formula & symmetry & experiment & functional & result \\
\hline
Li3Pd2 & R-3m & - & r²SCAN & ρ 5.70 g/cm^3; energy relative to competing phases 21 meV atom⁻¹; cohesion energy 2.94 eV per atom; density of states at the Fermi energy 0.20 per eV per atom \\
Ir3Rh3Pr2B4 & P6/mmm & - & r2SCAN+rVV10 & ρ 12.32 g/cm^3; energy relative to competing phases 33 meV atom⁻¹; density of states at the Fermi energy 0.45 per eV per atom \\
PdAgRb2Cl5 & P4/mmm & - & r²SCAN & ρ 3.63 g/cm^3; energy relative to competing phases 9 meV atom⁻¹; cohesion energy 3.06 eV per atom \\
Al2CaO4 & C2 & Al2CaO4 (phase not stated): density 2.981 g/cm³ (298 K, monoclinic) & r²SCAN & ρ 2.92 g/cm^3; energy relative to competing phases 38 meV atom⁻¹; cohesion energy 6.24 eV per atom \\
W2BaP2 & I4/mmm & - & r²SCAN & ρ 9.00 g/cm^3; cohesion energy 5.55 eV per atom; density of states at the Fermi energy 0.43 per eV per atom \\
Ti2ScNaO6 & Pc & - & r²SCAN & ρ 4.13 g/cm^3; energy relative to competing phases 17 meV atom⁻¹; cohesion energy 6.42 eV per atom \\
NbTiO3N & P-1 & - & r²SCAN & ρ 5.49 g/cm^3; energy relative to competing phases 48 meV atom⁻¹; cohesion energy 6.68 eV per atom \\
AlPtNb2 & Fm-3m & - & r²SCAN & ρ 10.03 g/cm^3; energy relative to competing phases 482 meV atom⁻¹; cohesion energy 5.71 eV per atom; density of states at the Fermi energy 1.19 per eV per atom \\
NbBa3N3 & P63/m & - & PBEsol & ρ 5.46 g/cm^3 \\
SnSrSe2 & Pmn21 & - & r2SCAN+rVV10 & ρ 5.18 g/cm^3; cohesion energy 4.08 eV per atom \\
Bi2I5Cl & P1 & - & r2SCAN+rVV10 & ρ 5.45 g/cm^3; energy relative to competing phases 12 meV atom⁻¹; cohesion energy 2.33 eV per atom \\
Ca3NaSbTe5 & Cm & - & r²SCAN & ρ 4.64 g/cm^3; energy relative to competing phases 27 meV atom⁻¹; cohesion energy 3.47 eV per atom \\
PmTeCl & P4/nmm & - & r2SCAN+rVV10 & ρ 6.40 g/cm^3; energy relative to competing phases -19 meV atom⁻¹ \\
KNaCd2P2 & Pmma & - & r2SCAN+rVV10 & ρ 3.88 g/cm^3; energy relative to competing phases 58 meV atom⁻¹; cohesion energy 2.37 eV per atom \\
InCu4Mg & F-43m & - & r²SCAN & ρ 7.66 g/cm^3; energy relative to competing phases -22 meV atom⁻¹; cohesion energy 3.40 eV per atom; density of states at the Fermi energy 0.43 per eV per atom \\
AgCaSb & P63mc & - & r²SCAN & ρ 5.97 g/cm^3; energy relative to competing phases -72 meV atom⁻¹; cohesion energy 3.30 eV per atom \\